Simulation summary

amorphous form of InGaZnO4, Zn atom (bonded to 4 O; to 5 O without the defect; 3.19 Å from the defect) at an O vacancy holding two H (charge 0; as one H on metal and a hydroxyl; the missing O was bonded to 3 In; nearest metals In at 2.0 Å, In at 2.1 Å, In at 2.3 Å, Zn at 3.0 Å and Zn at 3.2 Å) by HSE06 on r2SCAN geometries (remark: such values missed their lab check; a learned potential made the glass; it may ionize in a larger cell; includes a lasting rearrangement of the glass) => quadrupole coupling C_Q of ⁶⁷Zn 29.3 MHz
NH3 loss from the weakly bound gas-phase complex SiCl(NH3)⁻ to give SiCl⁻ by ωB97M-V//ωB97X-D3(BJ) (remark: not checked against measurements) => dissociation energy at 0 K 0.22 eV
gas-phase dissociative electron attachment e⁻ + GeMe2Br → GeMe2⁻ + Br by B2GP-PLYP-D3(BJ)//ωB97X-D3(BJ) (remark: not checked against measurements) => thermochemical threshold energy at 0 K 2.10 eV
α-quartz SiO2 in P3221, As on Si's site, charge 0, spin 1/2, about C2 symmetry, nucleus: O with 2 Si at 1.61 to 1.62 Å, 4.17 Å from the atom with the most spin, mean of 2 alike by DD-PBE0 on HSE06 geometries (remark: this charge is never the stable one) => isotropic ¹⁷O hyperfine coupling a -3.58 MHz, axial ¹⁷O hyperfine coupling b (A∥ = a + 2b) -2.40 MHz, quadrupole coupling eQVzz/h of ¹⁷O -5.08 MHz, net spin on the atom (in its Voronoi cell) 0.012 electrons